DFT results

Calculations on CaGe3S4 in Pm, No. 6 with r2SCAN meta-GGA yield a r2SCAN electronic dielectric constant of 11.44.

With r2SCAN meta-GGA, we obtain for Ba4Ti3O10 in Fmm2, No. 42 a r2SCAN electronic dielectric constant of 4.97.

Calculations on MgIn2S4 in Imma, No. 74 with r2SCAN meta-GGA yield a r2SCAN electronic dielectric constant of 6.21.

With r2SCAN meta-GGA, we obtain for AlNbO4 in I41md a r2SCAN electronic dielectric constant of 4.77.

Calculations on Ba2NF in R-3m, No. 166 with r2SCAN meta-GGA yield a r2SCAN electronic dielectric constant of 4.88.

Calculations on Ga2TeS2 in I41md, No. 109 with r2SCAN meta-GGA yield a r2SCAN electronic dielectric constant of 5.83.

With r2SCAN meta-GGA, we obtain for Ca8Ti15SiO40 in Cm, No. 8 a r2SCAN electronic dielectric constant of 3.91.

Calculations on Rb2LiAlH6 in P-3m1, No. 164 with r2SCAN meta-GGA yield a r2SCAN electronic dielectric constant of 2.94.

Calculations on La3GaO6 in Cmc21, No. 36 with r2SCAN meta-GGA yield a r2SCAN electronic dielectric constant of 4.02.

With r2SCAN meta-GGA, we obtain for AgZn2GaS4 in I-42m, No. 121 a r2SCAN electronic dielectric constant of 5.85.

With r2SCAN meta-GGA, we obtain for Rb3TaO4 in I-42m a r2SCAN electronic dielectric constant of 2.56.

With r2SCAN meta-GGA, we obtain for ZnAlAsSe in R3m, No. 160 a r2SCAN electronic dielectric constant of 7.30.

Calculations on wurtsalt ZnZrN2 in P3m1 with r2SCAN meta-GGA yield a r2SCAN electronic dielectric constant of 7.94.

Calculations on PbC2O4 in C2/c, No. 15 with r2SCAN meta-GGA yield a r2SCAN electronic dielectric constant of 3.48.

Calculations on geikielite (MgTiO3) with r2SCAN meta-GGA yield a r2SCAN electronic dielectric constant of 4.38.

With r2SCAN meta-GGA, we obtain for Sm3GaO6 in Cmc21, No. 36 a r2SCAN electronic dielectric constant of 3.97.

Calculations on Ba2PbB6O12 in R-3, No. 148 with r2SCAN meta-GGA yield a r2SCAN electronic dielectric constant of 2.94.

Calculations on alpha-Hg2MoO4 with r2SCAN meta-GGA yield a r2SCAN electronic dielectric constant of 6.17.

Calculations on Ag2BeSiSe4 in I-4, No. 82 with r2SCAN meta-GGA yield a r2SCAN electronic dielectric constant of 6.84.

Calculations on BiTaO4 in Pnna with r2SCAN meta-GGA yield a r2SCAN electronic dielectric constant of 5.35.

With r2SCAN meta-GGA, we obtain for Ag2In2GeS6 in Cc, No. 9 a r2SCAN electronic dielectric constant of 6.00.

With r2SCAN meta-GGA, we obtain for Ag2HgGeSe3S in Cm, No. 8 a r2SCAN electronic dielectric constant of 9.82.

Calculations on Cu2BeSnS4 in I-42m, No. 121 with r2SCAN meta-GGA yield a r2SCAN electronic dielectric constant of 8.93.

Calculations on BaSe2S in P21 with r2SCAN meta-GGA yield a r2SCAN electronic dielectric constant of 6.53.